Calculated properties

| compound | symmetry | case | method | remark | result |
|---|---|---|---|---|---|
| lone scandium atom on a free-standing one-layer 1T-PtSe<sub>2</sub> membrane with two Se vacancies, one in each face and as near each other as possible | - | - | HSE06+rVV10 on r2SCAN+rVV10 geometries | not checked against measurements; may not be converged; a trap on the path costs more to leave; leaving the opening costs more | through-sheet diffusion barrier from where the atom lands 0.31 eV |
| a-SiO<sub>2</sub> with 4.1 F/nm² | - | etch step (*O)2SiF2 + Cl2(g) → (*O)SiClF2 + *OCl (Cl2 breaking the Si-O back bond; once the site has reacted with 1 HF), at a site where one Si atom starts bonded to F at 1.56, F at 1.57, O at 1.60, O at 1.60 Å, 1.45 nm² cell | HSE06-D3(BJ)//r2SCAN+rVV10 | not checked against measurements; one patch of a glass that a learned potential made; one site of one small amorphous model; the surface is metastable, as it has a lower form | energy of adsorption before the reaction step (negative if bound) -0.31 eV; reaction energy relative to the separated reactants 1.34 eV; ΔE<sub>rxn</sub> (separated reactants → product, most favourable site found) 1.06 eV |
| ligand-release step Mo((CH<sub>3</sub>)<sub>3</sub>CN)2(N(CH<sub>3</sub>)<sub>2</sub>)2_ads → Mo((CH<sub>3</sub>)<sub>3</sub>CN)(N(CH<sub>3</sub>)<sub>2</sub>)2_ads + (CH<sub>3</sub>)<sub>3</sub>CN_ads on O-precovered Mo(321) (7.8 O per nm²) | - | 1.67 nm² cell | RPBE//rev-vdW-DF2 | the layer rearranges into a higher form than its reference, and a lower one may exist; it may split as it lands; the reactant is unbound in this method, so this means little | activation energy (E<sub>a</sub>) relative to the adsorbed reactant state 0.19 eV |
| intermediate of the gas-phase ligand exchange Ir(EtCp)(CO)2 + AlH3 → IrH(CO)2 + AlH2(EtCp) | - | singlet, with both the old and the new bonds | PW6B95-D3(BJ)//ωB97X-D3(BJ) | not checked against measurements | H(298 K) − ΣH(free reactants, 298 K) -62.5 kJ/mol |
| ordered Hf<sub>0.5</sub>Zr<sub>0.5</sub>O<sub>2</sub> | Pc | tungsten-fluorine pair (W<sub>Hf</sub>–F<sub>O</sub>), polar orthorhombic phase, Hf and Zr in alternate (001) planes, charge -1, spin 1, on the O site with 2 Hf and 1 Zr at a mean 2.11 Å, about C1 symmetry, nucleus: O with 2 Zr at 2.13 to 2.25 Å, 1 W at 2.15 Å and 1 Hf at 2.21 Å, 2.15 Å from the atom with the most spin | DD-PBE0 on HSE06 geometries | - | isotropic ¹⁷O HFCC -2.89 MHz; A<sub>dip</sub>(¹⁷O) (A∥ = A<sub>iso</sub> + 2A_dip) 2.50 MHz; ¹⁷O C<sub>Q</sub> 1.37 MHz; net unpaired spin inside the atomic Voronoi polyhedron 0.086 electrons |
| La-substituted polar orthorhombic HfO<sub>2</sub> with La on 6.25% of cation sites and 1.56% of the O sites vacant to compensate it | - | (111) film at -2% biaxial strain, one quasi-random Hf30La2O63 cell, uniform polarization reversal with oxygen crossing the cation planes, through Pbcm | DFT (LDA) | the same calculation in r2SCAN+rVV10 missed its lab check; real films switch at far lower fields | ideal coercive field from the steepest point of the switching energy profile, forward 16.7 MV/cm; E<sub>c</sub>,int from the path's maximum slope, backward direction 16.7 MV/cm |
| ScN | Fm-3m | in tension along [110], other stresses relaxed | DFT (r2SCAN) | - | strain energy at 1% tensile strain 1.4 meV/atom; strain energy at 2.5% tensile strain 8.4 meV/atom; strain energy at 5% tensile strain 32.5 meV/atom |
| hydroxylated (0001) surface of wurtzite ZnO with 5.6 bridging OH groups per nm² | - | surface O atom (bonded to H and Zn, and to Zn of the adsorbate; 0.6 Å above the adsorbate-free surface's top heavy atom) beside the adsorbed product of the step O-H* + ZnMe2 → O-ZnMe* + CH4, coverage 0.92 per nm² | r2SCAN+rVV10 | the slab has an unscreened polarization field; the product may have lower forms | length of the O–H bond 0.96 Å; length of the O–Zn bond 1.97 Å; distance from surface O to the bonded Zn atom of the adsorbate 2.04 Å |
| subsurface S interstitial at the Si-terminated IrSi(011) surface | - | axes b < a < c, 1.3 S atoms/nm², most stable site 2.15 to 4.3 Å deep | rev-vdW-DF2 | this method missed its lab check on pure metals; a whole plane shifted sideways, so it may depend on the slab's size | absorption energy (S referenced to gas-phase H<sub>2</sub>S − H<sub>2</sub>, negative = exothermic) 2.46 eV; energy relative to the adsorbed state S* 3.73 eV |
| chemisorbed C on ferromagnetic Ni(111) | - | 2.1 C atoms/nm², most stable site | rev-vdW-DF2 | this method missed its lab check on pure metals | C adatom binding energy (gas reference: CH<sub>4</sub> − 2 H<sub>2</sub>, exothermic negative) 2.01 eV |
| cubic In<sub>2</sub>O<sub>3</sub> | - | vacancy-magnesium pair (V<sub>In</sub>–Mg<sub>In</sub>), in its lowest form at each charge | DD-r2SCAN | the supercell may bias an open shell's anisotropy; not checked against measurements | lowest principal value of the defect elastic dipole, q = -1, Fermi energy at the valence-band maximum (expansion positive) -8.5 eV; intermediate principal value of the force dipole tensor (elastic dipole, positive for dilation of the crystal) in the -1 charge state, E<sub>F</sub> at the valence band top 0.1 eV; largest eigenvalue of the defect force-dipole tensor at charge -1, with the Fermi level at the valence band edge (positive when the defect expands the lattice) 2.1 eV |
| clean Ru(0001) | - | F atom (bonded to C; F-C 1.34 Å; one of 3 alike) of intact adsorbed hexafluoroacetylacetone (enol), coverage 0.99 per nm² | RPBE ΔSCF on r2SCAN+rVV10 geometries | not checked against measurements | core-level F 1s binding-energy shift (relative to F bonded to C in gaseous Hhfac, a mean over 3 such atoms, after adding the adsorbate-free surface's work function) -1.95 eV |
| tetragonal PbTiO3 | P4mm | interstitial Cr | DD-RSH-CAM | a lower state may be missing; less sure for a partly filled d or f shell; a less sure level; this method missed its lab check | trap depth E<sub>c</sub> − E<sub>t</sub> (+/0) 0.47 eV |
| Al7BN8 | Cm | interstitial Pt, an ordered alloy | DFT (r2SCAN) | - | d<sub>min</sub>(Pt–N), q = +4 2.10 Å; d<sub>min</sub>(Pt–N), q = +2 1.82 Å; d<sub>min</sub>(Pt–B), q = +1 1.91 Å; d<sub>min</sub>(Pt–B), q = 0 1.89 Å; d<sub>min</sub>(Pt–B), q = -2 1.92 Å |
| (0001) surface of β-Si<sub>3</sub>N<sub>4</sub> bearing 6.0 NH<sub>2</sub> and 6.0 NH per square nanometer | - | band of the N-H stretch of weakly hydrogen-bonded NH bonded to two Si (one mode per cell) at the reacting site after the step N-H* + Hf(OMe)4 → N-Hf(OMe)3* + MeOH, 1.5 nm² cell | r2SCAN+rVV10 | such values missed their lab check in r2SCAN+rVV10; the product may have lower forms | band position (harmonic approximation) 3468 1/cm; ω<sub>harm</sub> (D in place of H) 2535 1/cm |
| HfO2/SiO2 on Si(110) | - | O vacancy (charge +2; 2.9 Å into the amorphous HfO2 from the SiO2/HfO2 interface nearest the channel's upper face; nearest its centre are O at 0.2 Å, Hf at 2.2 Å and Hf at 2.2 Å) in a stack | PBEsol on HSE06 geometries | atoms' shifts narrowly missed their lab check; one small model of the interface; atoms move off their sites; the defect has rebonded away from its first site | defect-induced ΔE<sub>B</sub>(O 1s) (initial state, one atom 3.5 Å from the defect center, 3rd highest of 3 distinct values there) 0.18 eV; defect-induced initial-state O 1s binding-energy shift for one atom 3.5 Å from the defect center (2nd highest value among 3 site types at that distance) 0.25 eV; change in O 1s binding energy on introducing the defect (initial-state model, single-atom value, highest among 3 kinds of site 3.5 Å from the defect centre) 0.34 eV; initial-state O 1s BE with the defect minus that without it, for one atom 3.7 Å from the defect center 0.15 eV; initial-state Hf 4f BE with the defect minus that without it, for one atom 3.8 Å from the defect center 0.18 eV |
| 2-atom W cluster on the bare GaN(10-10) surface | - | lowest form found, unreacted with the surface | HSE06+D3(BJ)//r2SCAN+rVV10 | the same calculation in r2SCAN+rVV10 missed its lab check; the intact adatom is only metastable; rests on an intact structure that is metastable against reacting with the surface | energy gain per atom on clustering of isolated adatoms (positive if clustering is favourable) 0.80 eV; energy required to detach a single atom from the cluster onto the bare surface as an isolated adatom 1.60 eV |
| amorphous Ta2O5 | - | one Kr atom, at one cell's bottleneck, in a ring of 6 Ta and 6 O atoms, centred 1.67 Å from the nearest atom of the undisturbed glass, closest contact Kr to O 2.55 Å | rev-vdW-DF2 on r2SCAN+rVV10 geometries | not checked against measurements; a learned potential made the glass; bonds of the glass change; the energy may include a settling of the glass | overall permeation barrier along the optimal minimum-energy path (MEP) through the glass, referenced to the isolated gas species 3.58 eV; diffusion activation energy E<sub>D</sub> (maximum along the most favourable pathway through the glass, measured from the most stable site) 2.91 eV |
| amorphous ternary oxide containing gallium and zinc in a mole ratio of 2 to 1 | - | Zn atom (bonded to 4 O; 3.63 Å from the defect) at an O vacancy with one H 3.5 Å away (charge -1; as H on metal; the missing O was bonded to 2 Ga and 1 Zn; the metals nearest to the vacant site are Ga at 1.3 Å, Ga at 1.8 Å, Zn at 2.1 Å, Ga at 3.2 Å and Ga at 3.5 Å) | LAK on r2SCAN geometries | such values missed their lab check; a learned potential made the glass; metals trap two of the electrons; the sign means little, as η is near 1 | ⁶⁷Zn C_Q -20.9 MHz |
| N vacancy plus H close to the interface between SiO<sub>2</sub> and a polar face of GaN | - | 1.3 Å into the GaN from interface 1, the Ga face, (0001), of GaN against SiO2 | hybrid DFT (HSE06) | one site in one model; its depth differs with its charge | net spin moment, q = +1 1 Bohr magnetons; nearest-neighbor distance of the H atom, to Ga, charge state +1 1.531 Å; net atomic charge on the H atom from IAO population analysis, charge state +1 -0.07 e; maximum Hirshfeld spin moment on a single atom (Si), charge state +1 0.33 Bohr magnetons |
| amorphous Ga-Zn oxide (Ga:Zn = 1:5) | - | Zn atom (neighbours O at 1.92 and 2.05 Å; H at 1.77 Å; nearest metal Zn at 2.35 Å; 1.53 Å from the defect) at an O vacancy with one H 2.6 Å away (charge -1; as H on metal; the missing O was bonded to 1 Ga and 2 Zn; the metals nearest to the vacant site are Zn at 1.4 Å, Zn at 1.5 Å, Zn at 1.8 Å, Ga at 2.5 Å and Zn at 2.9 Å) | HSE06 on r2SCAN geometries | such values missed their lab check; a learned potential made the glass; it may ionize in a larger cell; metals trap two of the electrons, and in HSE06 such forms are almost never as stable as charge +1; the sign means little, as η is near 1 | ⁶⁷Zn C_Q -20.5 MHz; EFG tensor asymmetry 0.86 |
| Nb at the coincidence boundary between Ru (0001) and 3C-SiC (111) terminated by Si | - | one solute atom per 0.76 nm², matched at 4:3 surface cells, rotated by 30°, SiC strained by 1.4% and 1.4% | DFT (r2SCAN) | not checked against measurements; an idealized interface, with no sites tried inside the SiC | E<sub>seg</sub>,min (from a bulk Ru substitutional site, negative if bound) -1.00 eV |
| wurtzite Al0.67Sc0.33N with Y on 16.7% of the cation sites | - | (0001) film at +2% biaxial strain, one quasi-random Al24Sc16Y8N48 cell, uniform polarization reversal through the layered hexagonal structure | r2SCAN+rVV10 | not checked against measurements | polarization reversal barrier 95.3 meV per formula unit; relative energy of the reversed state (initial state = 0, dopants not redistributed) 0.3 meV per formula unit |
| Sr-substituted wurtzite Zn<sub>0.67</sub>Mg<sub>0.33</sub>O (16.7% cation-site substitution) | - | stress-free, one quasi-random Zn24Mg16Sr8O48 cell | DFT (PBEsol) | not checked against measurements | static dielectric constant perpendicular to c at fixed strain 8.65; clamped static relative permittivity along the c axis 9.69 |
| Rh in place of one Si atom 4.9 Å below the Ni/Si-terminated NiSi(111) surface | - | axes b < a < c | rev-vdW-DF2 | - | Rh height above the topmost atoms of the clean surface -4.56 Å; off-site displacement of Rh 0.47 Å; nearest Rh–Si separation 2.44 Å; nearest Rh–Ni separation 2.48 Å; Bader net atomic charge Q(Rh) -0.44 e; maximal displacement magnitude among host atoms 0.57 Å |
| diamond-cubic Ge | - | iridium at a substitutional site (Ir<sub>Ge</sub>), charge -1, no free-carrier scattering | HSE06 (partly with r2SCAN force constants) + T-matrix and Boltzmann transport | the same calculation in r2SCAN missed its lab check on dopants that give free carriers; rough, as its electronic state depends on the k-points; rough, as an atom is too loosely held to be harmonic; the force constants are rough | defect density threshold for 10% suppression of κ<sub>ph</sub> at T = 300 K 4.5e+17 cm⁻³; defect density threshold for 50% suppression of κ<sub>ph</sub> at T = 300 K 2.2e+19 cm⁻³ |
| MgF<sub>2</sub> | P4<sub>2</sub>/mnm | rutile-type structure, in shear on (010) along [001], other stresses relaxed | DFT (r2SCAN) | not checked against measurements | γ<sub>eng</sub> at τ<sub>peak</sub> 37.1 % |
| Ir | Fm-3m | adsorbed F* on the (111) facet, unreconstructed, with the B step (close-packed, with a triangular microfacet), on the vicinal (332) surface with terraces 12.5 Å wide, one F per 8.1 Å of step | DFT (PBEsol) | the same calculation in r2SCAN+rVV10 missed its lab check | step-edge binding energy E<sub>b</sub> (most favourable terrace site to most favourable step site, positive for attraction to the step) 0.56 eV; shift in step-edge energy per unit length for terrace-to-step transfer of fluorine -68 meV/Å; dilute-limit Boltzmann estimate of log10(best step site occupancy/best terrace site occupancy) at 25 °C 9.4; dilute-limit Boltzmann estimate of log10(best step site occupancy/best terrace site occupancy) at 200 °C 5.9; dilute-limit Boltzmann estimate of log10(best step site occupancy/best terrace site occupancy) at 400 °C 4.2 |
| NaTaO<sub>3</sub> (perovskite) | - | (110) film at +2% biaxial strain, space group Pna21, pseudocubic axes a ≤ b | DFT (LDA) | the same calculation in PBEsol on the r2SCAN+rVV10 structure missed its lab check | ε<sub>∞</sub> along a 5.32; clamped-ion permittivity along the b axis 5.32; optical dielectric constant along the c axis 5.33 |
| RhCl on the (211) surface of rhodium precovered with 15.0 oxygen atoms per nm² | - | 1.07 nm² cell | rev-vdW-DF2 | this method missed its lab check on clean surfaces; the surface itself rearranges; the layer rearranges into a higher form than its reference, and a lower one may exist; the search may have missed a lower arrangement of the layer | formation energy relative to Rh(s), HCl(g) and H<sub>2</sub>(g) 0.11 eV; adsorption energy penalty vs. the clean surface (positive = weaker binding) 1.28 eV |
| reaction Ti(N(CH3)2)Cl* → TiCl* + N(CH3)2* on Si/Ti-terminated C54-TiSi2(131) (axes a < b < c) | - | - | rev-vdW-DF2 | this method missed its lab check; the saddle has no imaginary mode on a rigid slab | activation energy (E<sub>a</sub>) relative to the adsorbed reactant state 1.37 eV |
| zinc-blende GaP | F-43m | Ti on Ga's site, charge 0, spin 1/2, about D2 symmetry, nucleus: P with 3 Ga at 2.35 to 2.37 Å and 1 Ti at 2.42 Å, 2.42 Å from the atom with the most spin, mean of 4 alike | DD-PBE0 on HSE06 geometries | the isotropic part lacks core polarization | ³¹P isotropic hyperfine interaction a<sub>iso</sub> -47.4 MHz; dipolar ³¹P hyperfine coupling T (A∥ = A<sub>iso</sub> + 2T) -3.12 MHz |